First-principles data

Task: estimate the r²SCAN+rVV10 result for Cs2PtCl6(111) (Fm-3m) grown on CrGeTe3(0001) (R-3).
Answer: separation work 0.22 J m-2, closest atomic contact across the interface 3.77 Å and interface dipole -0.38 eV